{"formula": "hydrogen interstitial close to the amorphous HfO2/amorphous InGa3Zn2O8 interface", "case": "3.3 Å into the amorphous InGa3Zn2O8 from interface 2, bonded to 1 O at charge +1, bonded to 1 O at charge -1", "xc": "r2SCAN", "remark": "one site in one model; one charge is only metastable; includes a wider rearrangement of the stack; the H stays a proton, with its electrons on the stack's own atoms; not converged with the cell's size; its depth differs with its charge; the same calculation in HSE06 missed its lab check", "thermodynamic transition level ε(+1/-1) relative to the valence band maximum of amorphous InGa3Zn2O8 [eV]": 2.73}
{"formula": "complex of a Ga vacancy and 3 added H near the a-Al2O3/a-InGa3Zn2O8 interface", "case": "2.2 Å into the amorphous InGa3Zn2O8 from interface 1", "xc": "TASK", "remark": "one site in one model; a metastable level in HSE06; the glass itself may hold the carrier; includes a wider rearrangement of the stack; the same calculation in HSE06 missed its lab check", "thermodynamic transition level ε(+2/+1) relative to the valence band maximum of amorphous InGa3Zn2O8 [eV]": 0.54}